DFT results

| crystal | case | functional | remark | ¹⁷O quadrupole coupling constant (C_Q) [MHz] |
|---|---|---|---|---|
| underdense amorphous InGaZnO4 of density 5.24 g/cm³ | O atom (bonded to 1 In, 1 Ga and 2 Zn; 3.99 Å from the defect) at interstitial H (charge -1; as a hydroxyl; nearest metals Zn at 2.5 Å, In at 2.7 Å, Zn at 2.7 Å, Ga at 3.0 Å and Zn at 3.2 Å) | LAK on r2SCAN geometries | such values missed their lab check; a learned potential made the glass; metals trap two of the electrons, and in HSE06 such forms are almost never as stable as charge +1; includes a lasting rearrangement of the glass | 2.03 |